First-principles data

At the HSE06 on r2SCAN geometries level, a Zn atom (bonded to 4 O at 1.88 to 2.22 Å) in amorphous In-Ga-Zn oxide (In:Ga:Zn = 3:1:2) (defect-free, quenched sample 2) (remark: such values missed their lab check; a learned potential made the glass; the sign means little, as η is near 1) shows a quadrupole coupling C_Q of ⁶⁷Zn of -31.2 MHz.
According to HSE06 on r2SCAN geometries, a Zn atom (bonded to 4 O; to 5 O without the defect; 2.09 Å from the defect) at an O vacancy (charge +2; the missing O was bonded to 3 In and 1 Zn; nearest metals Zn at 2.1 Å, In at 2.4 Å, In at 2.7 Å, In at 2.8 Å and Ga at 3.2 Å) in amorphous In-Ga-Zn oxide (In:Ga:Zn = 4:1:1) (remark: such values missed their lab check; a learned potential made the glass; includes a lasting rearrangement of the glass) has a quadrupole coupling C_Q of ⁶⁷Zn of 20.2 MHz.
According to LAK on r2SCAN geometries, a Zn atom (bonded to 4 O; to 5 O without the defect; 2.47 Å from the defect) at interstitial H (charge -1; as H on metal; nearest metals In at 1.8 Å, In at 2.1 Å, Zn at 2.5 Å, Ga at 2.5 Å and Zn at 3.2 Å) in amorphous mixed oxide of indium, gallium and zinc in the atomic proportions 4:2:3 (remark: such values missed their lab check; a learned potential made the glass; usually not the lowest form at this charge) has a quadrupole coupling C_Q of ⁶⁷Zn of -16.0 MHz.
At the r2SCAN with semicore states level, a Zn atom (bonded to 4 O at 1.92 to 2.16 Å) in a-GaZnO (Ga:Zn = 1:1) (pristine, quenched model 1) (remark: such values missed their lab check; a learned potential made the glass) shows a quadrupole coupling C_Q of ⁶⁷Zn of 26.4 MHz.
According to DFT-r2SCAN, a Zn atom (bonded to 4 O; 2.33 Å from the defect) at interstitial H (charge -1; as H on metal; nearest metals Ga at 1.8 Å, In at 2.0 Å, Zn at 2.3 Å, Ga at 2.9 Å and In at 3.2 Å) in amorphous InGaZnO₄ (remark: such values missed their lab check; a learned potential made the glass; usually not the lowest form at this charge; includes a lasting rearrangement of the glass) has a quadrupole coupling C_Q of ⁶⁷Zn of -17.4 MHz and a field-gradient asymmetry η of 0.40.
At the DFT-r2SCAN level, a Zn atom (bonded to 4 O; 3.57 Å from the defect) at an O vacancy holding one H (charge -1; as H on metal; the missing O was bonded to 3 In; nearest metals In at 2.1 Å, In at 2.1 Å, In at 2.2 Å, Ga at 3.3 Å and In at 3.3 Å) in amorphous mixed oxide of indium, gallium and zinc in the atomic proportions 2:1:2 (remark: such values missed their lab check; a learned potential made the glass; metals trap two of the electrons, and in HSE06 such forms are almost never as stable as charge +1) shows a quadrupole coupling C_Q of ⁶⁷Zn of 15.3 MHz and a field-gradient asymmetry η of 0.30.
According to LAK on r2SCAN geometries, a Zn atom (bonded to 4 O at 1.89 to 2.09 Å) in amorphous mixed oxide of indium, gallium and zinc in the atomic proportions 1:2:1 (pristine, quenched model 3) (remark: such values missed their lab check; a learned potential made the glass) has a quadrupole coupling C_Q of ⁶⁷Zn of -19.5 MHz.
At the HSE06 on r2SCAN geometries level, a Zn atom (bonded to 4 O; 3.56 Å from the defect) at interstitial H (charge -1; as H on metal; nearest metals Zn at 1.7 Å, In at 1.9 Å, Ga at 2.9 Å, Zn at 3.4 Å and Zn at 3.5 Å) in amorphous mixed oxide of indium, gallium and zinc in the atomic proportions 1:1:2 (remark: such values missed their lab check; a learned potential made the glass; usually not the lowest form at this charge) shows a quadrupole coupling C_Q of ⁶⁷Zn of -21.2 MHz.